Simulation summary

Task: estimate the HSE result for a complex of a magnesium-for-zirconium substitution and a tantalum-for-zirconium substitution in monoclinic ZrO2 (#14) (charge -2, spin 1/2, about C1 symmetry, nucleus: Zr with 7 O at 1.98 to 2.37 Å, 3.87 Å from the atom with the most spin) (remark: hardly checked against measurements for such a metal; the isotropic part is numerically unsure by about 3 MHz; the isotropic part lacks core polarization).
Answer: ⁹¹Zr hyperfine interaction tensor eigenvalue closest to zero 3.06 MHz, intermediate-magnitude principal value of the ⁹¹Zr hyperfine tensor 4.64 MHz and ⁹¹Zr principal hyperfine coupling constant of largest magnitude 7.24 MHz